DFT results

DFT (r2SCAN) run on orthorhombic CrCoAs (space group Pnma, No. 62) finished: average QTAIM atomic volume of Cr = 11.1 Å³, average QTAIM atomic volume of Co = 11.7 Å³, average QTAIM atomic volume of As = 17.1 Å³
DFT (r2SCAN) run on V6PtGe (space group Pm-3) finished: average QTAIM atomic volume of V = 11.3 Å³, average QTAIM atomic volume of Pt = 22.3 Å³, average QTAIM atomic volume of Ge = 18.8 Å³
DFT (r2SCAN) run on orthorhombic Zr3AlO (space group Cmcm, No. 63) finished: average QTAIM atomic volume of Zr = 17.2 Å³, average QTAIM atomic volume of Al = 23.7 Å³, average QTAIM atomic volume of O = 10.8 Å³
DFT (r2SCAN) run on tetragonal MgPdPtZn (space group I-4m2, No. 119) finished: average QTAIM atomic volume of Mg = 5.0 Å³, average QTAIM atomic volume of Pd = 18.9 Å³, average QTAIM atomic volume of Pt = 23.0 Å³, average QTAIM atomic volume of Zn = 11.8 Å³
DFT (r2SCAN) run on BaMgZn2Ga (space group Imm2) finished: average QTAIM atomic volume of Ba = 27.8 Å³, average QTAIM atomic volume of Mg = 9.0 Å³, average QTAIM atomic volume of Zn = 25.6 Å³, average QTAIM atomic volume of Ga = 30.6 Å³
DFT (r2SCAN) run on orthorhombic Pd7Te4 (space group P21212, No. 18) finished: average QTAIM atomic volume of Pd = 18.1 Å³, average QTAIM atomic volume of Te = 23.0 Å³
r2SCAN+U run on Li2MnCl4 (space group Imma) finished: average QTAIM atomic volume of Li = 3.7 Å³, average QTAIM atomic volume of Mn = 11.3 Å³, average QTAIM atomic volume of Cl = 31.3 Å³
r2SCAN+rVV10 run on orthorhombic Rb2MnZrS4 (space group Fddd, No. 70) finished: average QTAIM atomic volume of Rb = 30.4 Å³, average QTAIM atomic volume of Mn = 14.1 Å³, average QTAIM atomic volume of Zr = 14.7 Å³, average QTAIM atomic volume of S = 38.2 Å³
DFT (r2SCAN) run on tetragonal CaPtIn3 (space group I4mm, No. 107) finished: average QTAIM atomic volume of Ca = 15.6 Å³, average QTAIM atomic volume of Pt = 29.9 Å³, average QTAIM atomic volume of In = 25.6 Å³
DFT (r2SCAN) run on cubic Ba2BiSbO6 (space group Pn-3, No. 201) finished: average QTAIM atomic volume of Ba = 23.5 Å³, average QTAIM atomic volume of Bi = 16.0 Å³, average QTAIM atomic volume of Sb = 8.9 Å³, average QTAIM atomic volume of O = 14.3 Å³
DFT (r2SCAN) run on tetragonal Sc2Co4GaGe3 (space group P-4m2, No. 115) finished: average QTAIM atomic volume of Sc = 11.3 Å³, average QTAIM atomic volume of Co = 14.4 Å³, average QTAIM atomic volume of Ga = 14.2 Å³, average QTAIM atomic volume of Ge = 17.0 Å³
r2SCAN+rVV10 run on monoclinic AuS (gold monosulfide) (space group C2/m, No. 12) finished: average QTAIM atomic volume of Au = 22.5 Å³, average QTAIM atomic volume of S = 20.6 Å³